CrTeMoO9 (Amm2)
functional: AM05
remark: doubtful: it includes the strain energy of another functional's geometry
formation energy per atom: -1.19 eV atom⁻¹

ReNi2Si (rhenium nickel silicide) (Fm-3m, #225)
functional: SevenNet-l3i5 (machine-learned potential)
formation energy per atom: 0.13 eV atom⁻¹

intermetallic Fe2Ni3Zn (P4/mmm, #123)
functional: PBEsol
remark: doubtful
formation energy per atom: -0.11 eV atom⁻¹

ordered AlP0.6As0.4 (Imm2, #44)
functional: r2SCAN
formation energy per atom: -0.70 eV atom⁻¹

WHfSe4 (tungsten hafnium selenide) (P-6m2, #187)
functional: optB88-vdW
formation energy per atom: -0.84 eV atom⁻¹

ScB2N3 (C2/m, #12)
functional: LDA
remark: doubtful: it includes the strain energy of another functional's geometry
formation energy per atom: -1.49 eV atom⁻¹

β-brass (CuZn) (Pm-3m, #221)
functional: PBEsol
formation energy per atom: -0.10 eV atom⁻¹
lab value: formation enthalpy -23.45 kJ/mol (β′, 298 K)

K3NaFeCl6 (R-3m)
functional: SCAN
remark: doubtful: it includes the strain energy of another functional's geometry
formation energy per atom: -1.85 eV atom⁻¹

TaNbC2 (C2/m), C2/m order
functional: TPSS
remark: doubtful: it includes the strain energy of another functional's geometry
formation energy per atom: -0.71 eV atom⁻¹

AuInSn (Cm)
functional: LDA
formation energy per atom: -0.22 eV atom⁻¹

TiNbSe4 (titanium niobium selenide) (P-6m2, #187)
functional: SevenNet-0 (machine-learned potential)
remark: doubtful: it includes the strain energy of another functional's geometry
formation energy per atom: -0.96 eV atom⁻¹

WMoFeB2 (tungsten molybdenum iron boride) (Cmmm, #65)
functional: SevenNet-l3i5 (machine-learned potential)
formation energy per atom: -0.42 eV atom⁻¹

Pb4C3Ge (P-4m2)
functional: revPBE
remark: doubtful: it includes the strain energy of another functional's geometry
formation energy per atom: 1.22 eV atom⁻¹

WAl5 (P6322)
functional: r2SCAN
formation energy per atom: -0.19 eV atom⁻¹

LiO4I (I4_1/a, #88)
functional: PBEsol
remark: doubtful: it includes the strain energy of another functional's geometry
formation energy per atom: -0.69 eV atom⁻¹

Sb4PO4Cl (C2/m, #12)
functional: PBE
formation energy per atom: -0.84 eV atom⁻¹

ordered Ba3Si0.5Ge0.5O5 (I-42m, #121)
functional: PBE
remark: doubtful: it includes the strain energy of another functional's geometry
formation energy per atom: -2.64 eV atom⁻¹

yttrium niobate (P2/c, #13), initial structure: P2/c
functional: PBEsol
formation energy per atom: -3.30 eV atom⁻¹

intermetallic SrPdCdGa2 (P4/nmm, #129)
functional: PBEsol
formation energy per atom: -0.56 eV atom⁻¹

Sc3AuN (scandium gold nitride) (Pm-3m, #221)
functional: LDA
formation energy per atom: -1.36 eV atom⁻¹

intermetallic Fe3Sn (Fm-3m, #225)
functional: MS2
remark: doubtful: it includes the strain energy of another functional's geometry
formation energy per atom: 0.04 eV atom⁻¹

ordered ScIn0.5Ga0.5YN3 (C2, #5)
functional: PET-MAD-S 1.6+D3(BJ) (machine-learned potential)
formation energy per atom: -1.44 eV atom⁻¹

Co2PtNi5 (P4/mmm)
functional: PBE
remark: doubtful: it includes the strain energy of another functional's geometry
formation energy per atom: 0.00 eV atom⁻¹

YLuO3 (yttrium lutetium oxide) (R32, #155)
functional: vdW-DF-cx
formation energy per atom: -3.77 eV atom⁻¹